Computed values

When a neutral S monovacancy in orthorhombic S2Si (S-rich environment, 36 atoms per supercell) is calculated with r²SCAN+D3(BJ), the energy of formation is 2.76 eV.
When a (010)-oriented monoclinic AlB2GaN4 surface (Cm, No. 8) (4.2 Å thick film) is calculated with GGA-PBEsol, the valence band maximum below the vacuum level is 5.47 eV.